DFT results

## AlCuCa (#139)
SCAN results
density of states within about 0.2 eV of the Fermi energy: 0.330 states/eV per atom